{"compound": "Rh", "space_group": "Fm-3m", "system": "(111) surface, 11.1 Å film", "method": "DFT-r2SCAN", "density of states N(E) averaged over approximately EF ± 0.2 eV [states/eV per atom]": 1.561}
{"compound": "ordered W0.5Mo0.5N", "space_group": "P3m1", "system": "(11-20) surface, 7.3-Å-thick slab", "method": "DFT-PBE", "density of states N(E) averaged over approximately EF ± 0.2 eV [states/eV per atom]": 0.460}